* pair of neutral O and Cs atoms in vacuum, lowest electronic state found, relative to the separated-atom limit: scalar-relativistic MP2 (remark: not checked against measurements) interaction energy (1.1 Å apart) 41.96 eV, interaction energy (1.2 Å apart) 24.03 eV, interaction energy (1.3 Å apart) 13.24 eV, interaction energy (1.4 Å apart) 6.794 eV, interaction energy (1.5 Å apart) 2.930 eV, interaction energy (1.6 Å apart) 0.605 eV
* acetone adsorbed on bare Mo(110), not dissociated, surface concentration 0.89E14 cm-2: vdW-DF2 shortest bond from adsorbate C to surface Mo 2.24 Å
* hydrogenated amorphous silicon carbide (a-SiC:H, 42 at.% H, Si40C44H60 cell), one H2 molecule, at the limiting aperture of a single model cell, centered 1.78 Å from the closest atom of the undeformed glass, with a nearest contact of 1.68 Å from diffusant H to network H: transition-state theory on r2SCAN+rVV10 (remark: not checked against measurements; the glass is a bond-switching model; uncertain by an order of magnitude or more; a real film may be far more permeable) log10 of the permeability in mol/(m s Pa) (that cell's, dilute gas, 25 °C) -21.8, log10 of the permeability in mol/(m s Pa) (that cell's, dilute gas, 200 °C) -18.5, log10 of the permeability in mol/(m s Pa) (that cell's, dilute gas, 400 °C) -16.8
* Cl/NH-terminated β-Si3N4(0001) (6.0 Cl/nm², 6.0 NH/nm²), etch step (*N)2(*NH)SiCl + HCl(g) → (*N)2SiCl2···*NH2 (HCl adding across the Si-N back bond (to *NH)), simulation cell of 1.50 nm²: r2SCAN+rVV10 zero-point correction to the activation barrier (from the adsorbed state) 0.11 eV, zero-point correction to the transition-state energy (relative to the separated reactants) 0.14 eV, zero-point correction to the adsorption energy before reaction 0.03 eV, zero-point correction to the reaction energy (from the separated reactants to the product) 0.17 eV
* gas-phase dissociative electron attachment e⁻ + SiMe2(OtBu) → SiMe2⁻ + OtBu: r2SCAN-D4//ωB97X-D3(BJ) (remark: not checked against measurements) thermochemical threshold energy at 0 K 3.26 eV
* gas-phase reaction TiCp(OMe)3 + NH3 → Ti(NH2)(OMe)3 + CpH: PBE0-D3(BJ) (remark: not checked against measurements) reaction enthalpy at 298 K 65.8 kJ/mol, reaction entropy at 298 K and 1 bar 48 J/(mol K)
* V_O near the a-Al2O3/a-In3GaZn2O8 interface, 6.6 Å into the amorphous In3GaZn2O8 from interface 2, total charge +2, reaction: H in the O vacancy + H on a nearby anion → the vacancy + H2: DFT-r2SCAN (remark: one path at one site in one model; only H's modes are counted; not checked against measurements) zero-point correction to the forward barrier (with hydrogen) -0.123 eV, zero-point correction to the forward barrier (with deuterium) -0.087 eV, zero-point correction to the reverse barrier (with hydrogen) -0.041 eV, zero-point correction to the reverse barrier (with deuterium) -0.029 eV, zero-point correction to the reaction energy (with hydrogen) -0.082 eV, zero-point correction to the reaction energy (with deuterium) -0.058 eV
* OSG (SiCOH) with one methyl group per Si atom (modeled as Si22C22O33H66), reaction Si-O + NH3 → Si-NH2 + H-O of one molecule with one Si-O bond, one site picked for a low-lying TS, d(Si–O) = 1.63 Å, ∠Si–O–Si = 140°, attacked Si bound to 3 O + 1 C, leaving O to 2 Si: transition-state theory on r2SCAN+rVV10 (remark: not checked against measurements; the glass is a bond-switching model; other bonds change too; may be several orders of magnitude too high; rough, as the saddle's unstable mode wasn't resolved; no tunnelling or back reaction) log10 of the rate constant in s⁻¹ (once the molecule is beside the bond, 25 °C) -2.8, log10 of the rate per bond in s⁻¹ (in equilibrium with the gas at 1 bar, 25 °C) -13.7
* As1 Ta1 [I41md, No. 109], free-standing (112) nanofilm (thickness 1.8 nm), thickness: 16 atomic layers, faces: nonequivalent, top termination: Ta, T: 300 K, current direction: [1-10], projection: atomic spheres: DFT-r2SCAN (remark: magnetic here, unlike the bulk, perhaps spuriously; functionals differ widely on its moments; very sensitive to the Fermi level) share of the ballistic conductance (layer 13 from the top, Ta) 5.4 %, share of the ballistic conductance (layer 14 from the top, As) 1.2 %, share of the ballistic conductance (layer 15 from the top, Ta) 16.5 %, share of the ballistic conductance (layer 16 from the top, As) 1.7 %
* Al [Fm-3m], in tension along [111], other stresses relaxed: DFT-r2SCAN (remark: past the first instability in r2SCAN) transverse strain (along [1-10], at 17.5% tensile strain) -2.7 %, transverse strain (along [1-10], at 20% tensile strain) -2.9 %, transverse strain (along [1-10], at 22.5% tensile strain) -3.1 %, transverse strain (along [1-10], at 25% tensile strain) -3.3 %, transverse strain (along [1-10], at 27.5% tensile strain) -3.4 %, transverse strain (along [1-10], at 30% tensile strain) -3.5 %
* slab of GaN(0001) passivated with OH on ¾ of its uppermost Ga atoms and H2O on the remaining ¼, at an added HCl coverage of 1.0 per nm², reaction HCl(g) → HCl(surface, split or whole), surface area of 1.05 nm² per cell: rev-vdW-DF2//r2SCAN+rVV10 (remark: not checked against measurements; the polar slab has an unscreened field; the starting surface has a lower form) mean reaction energy (from zero up to this coverage) -1.34 eV
* pair of neutral Nb and Ag atoms in vacuum, lowest electronic state found, positive when Ag carries the partial positive charge: scalar-relativistic r2SCAN dipole moment (2.2 Å apart) -1.50 D, dipole moment (2.4 Å apart) -1.53 D
* quartz (SiO2) [P3221, No. 154], Ir in an interstitial position (Ir_i), spin-polarized, total moment 1 μB at charge state 0 and 0 μB at charge state -1: HISS (remark: such values missed their lab check) vertical emission energy if radiative (electron capture at charge 0) 1.43 eV, vertical photoionization energy (electron release from charge -1) 4.09 eV, vertical emission energy if radiative (hole capture at charge -1) 4.88 eV, vertical photoionization energy (hole release from charge 0) 7.54 eV
* amorphous Al2O3 film surface with an areal OH density of 7.2/nm², reaction O-H* + MoCl5 → O-MoCl4* + HCl at a full inhibitor layer of 1-octanethiol (bound by OctSH + OH* → C8H17S* + H2O; 4.5 per nm²), A = 1.11 nm² per cell: rev-vdW-DF2//r2SCAN+rVV10 (remark: not checked against measurements; a higher saddle may lie on the way; from a constrained structure, not a true saddle; one patch of a glass that a learned potential made; the slab has a lower form) transition-state energy (relative to the separated reactants) 2.19 eV, activation barrier (from the adsorbed state) 2.64 eV, shift of the transition-state energy by the inhibitor (inhibited less uninhibited surface, each at its best site) 3.20 eV
* interstitial H near the interface of amorphous HfO2 on amorphous SiO2, 4.0 Å into the amorphous SiO2 from interface 2, bonded to 1 O at charge +1, bonded to 1 Si at charge -1, Fermi level at the VBM of amorphous HfO2, against H2 molecules: DFT-r2SCAN (remark: one site in one model; includes a wider rearrangement of the stack; its depth differs with its charge; not checked against measurements) formation energy (charge -1) 4.42 eV
* Al(C2H5) on Al/Co-terminated CoAl(110): rev-vdW-DF2 net Bader charge on the adsorbate 0.89 e, work function change on adsorption (one adsorbate per 0.91 nm²) -0.33 eV, highest harmonic wavenumber of the adsorbate 2992 cm-1
* rock-salt SnSb [Fm-3m, No. 225], at the r2SCAN equilibrium geometry: LAK + Boltzmann transport with a constant mean free path (remark: not checked against measurements; without dispersion, so weakly bound layers or chains may lie too far apart) transverse orbital magnetoresistance Δρ/ρ (averaged over three axes, with field times mean free path at 100 T nm) 0.81 %, transverse orbital magnetoresistance Δρ/ρ (averaged over three axes, with field times mean free path at 1000 T nm) 16 %, longitudinal orbital magnetoresistance Δρ/ρ (averaged over three axes, with field times mean free path at 100 T nm) 0.12 %, longitudinal orbital magnetoresistance Δρ/ρ (averaged over three axes, with field times mean free path at 1000 T nm) 4.3 %
* amorphous In-Ga-Zn oxide (In:Ga:Zn = 1:3:2), Ga atom (bonded to 4 O; 3.52 Å from the defect) at an O vacancy holding one H (charge -1; as H on metal; the missing O was bonded to 2 In and 1 Ga; nearest metals In at 1.4 Å, In at 1.8 Å, Ga at 2.3 Å, Zn at 3.4 Å and Zn at 3.4 Å): DFT-r2SCAN (remark: not checked against measurements; a learned potential made the glass; metals trap two of the electrons, and in HSE06 such forms are almost never as stable as charge +1; without the cell's charged background, about 0.2 eV higher per unit of positive charge; with the core hole its sign may differ) initial-state Ga 1s binding-energy shift (relative to its element's mean in the defect-free film) -0.18 eV, initial-state Ga 1s binding-energy shift (relative to the same atom without the defect) -0.12 eV
* O-deficient orthorhombic Pca2_1 ZrO2 with uncompensated vacancies on 6.25% of the O sites, relaxed lattice, Zr32O60 simulation cell: DFT-r2SCAN (remark: not checked against measurements) Hill bulk modulus 189 GPa, Hill shear modulus 100 GPa
* pair of neutral In and Au atoms in vacuum, lowest state found, head-on (180° c.m. scattering), c.m. energies: scalar-relativistic MP2 (remark: not checked against measurements) distance of closest approach (at 1 eV) 1.958 Å, distance of closest approach (at 3 eV) 1.886 Å, distance of closest approach (at 10 eV) 1.734 Å, distance of closest approach (at 30 eV) 1.533 Å, distance of closest approach (at 100 eV) 1.269 Å, distance of closest approach (at 300 eV) 1.014 Å
* ionizing collision of an electron with a free RuF3Cl molecule producing RuF2Cl + F⁺ + 2e: PBE0-D3(BJ)//ωB97X-D3(BJ) (remark: not checked against measurements; a ground state's spin is unsure) thermochemical threshold energy at 0 K 20.56 eV
* amorphous InGaZnO4 of low density (4.75 g/cm³), O atom (bonded to 2 Ga and 1 Zn; 3.25 Å from the defect) at an O vacancy (charge 0; the missing O was bonded to 1 In and 2 Ga; nearest metals In at 1.6 Å, Ga at 1.6 Å, Ga at 2.5 Å, Ga at 3.3 Å and Ga at 3.6 Å): LAK on r2SCAN geometries (remark: such values missed their lab check; a learned potential made the glass; includes a lasting rearrangement of the glass) quadrupole coupling C_Q of ¹⁷O 4.47 MHz
* ionizing electron–Re(OH)4 collision in the gas phase that yields the Re(OH)3 cation, a neutral OH fragment and 2 free electrons: CCSD(T)//ωB97X-D3(BJ) (remark: not checked against measurements; a ground state's spin is unsure) thermochemical threshold energy at 0 K 11.04 eV
* Ni2 P1 Sn1 [Pnma, No. 62], r2SCAN-optimized geometry with lattice parameters b < c < a: r2SCAN with spin–orbit coupling mean Fermi velocity 6.25 ×10⁵ m/s
* aqueous reaction with reactants H2O and SiH(SiH3)3 and products SiH(OH)(SiH3)2 and SiH4, 1 M undissociated species in pure water, implicit solvent only: ωB97M-V/SMD//B3LYP-D4 (remark: checked against only a few measurements) Gibbs energy of reaction at 25 °C -60.4 kJ/mol, electronic energy of reaction -42.9 kJ/mol
* adsorbate-free amorphous HfO2, reaction Hf(OCH3)* + CH3OH(g) → Hf(OCH3)2* + H* (on O) at a top Hf atom (originally bonded to 5 O), surface area of 1.19 nm² per cell: HSE06-D3(BJ)//r2SCAN+rVV10 (remark: not checked against measurements; a state may be metastable; one patch of a glass that a learned potential made) reaction energy of the ligand's uptake -1.52 eV
* the reaction AlH3F* → AlH2F* + H* on Al-terminated Al3Ti(110): RPBE//rev-vdW-DF2 activation barrier from the adsorbed reactant 0.01 eV
* layer of N adatoms on the Si-terminated (111) surface of NiSi2, in-plane cell area 1.15 nm²: rev-vdW-DF2 work function (0.9 per nm²) 4.94 eV, mean Bader charge per adsorbate (0.9 per nm²) -1.83 e
* Mo3Si [Pm-3n], interstitial O: r2SCAN + defect scattering theory (remark: not checked against measurements) residual resistivity in the dilute limit 13.8 μΩ cm per at.%
* the gas-phase dissociative electron attachment e⁻ + Ta(NtBu)(NH2)3 → Ta(NtBu)(NH2)2 + NH2⁻: r2SCAN-D4//ωB97X-D3(BJ) (remark: not checked against measurements) thermochemical threshold energy at 0 K 3.74 eV
* (112)[1-10] symmetric tilt grain boundary in θ-CuAl2: DFT-PBEsol (remark: not checked against measurements; a lower structure may exist; sensitive to the k-points) grain boundary energy 0.294 J/m²
* an isolated pair of neutral Zr and Ag atoms, lowest electronic state found, relative to the separate atoms: scalar-relativistic PBE0 (remark: not checked against measurements) interaction energy (0.7 Å apart) 928.3 eV, interaction energy (0.8 Å apart) 550.1 eV, interaction energy (0.9 Å apart) 328.4 eV, interaction energy (1 Å apart) 201.4 eV, interaction energy (1.1 Å apart) 126.7 eV, interaction energy (1.2 Å apart) 81.22 eV